{"compound": "GaAlFeTa6", "space_group": "P-6, #174", "method": "LAK", "remark": "doubtful: it includes the strain energy of another functional's geometry", "enthalpy of mixing ΔH_mix from the P-62m end members Ta6FeAl2 and Ta6FeGa2 [meV per atom]": 1.017}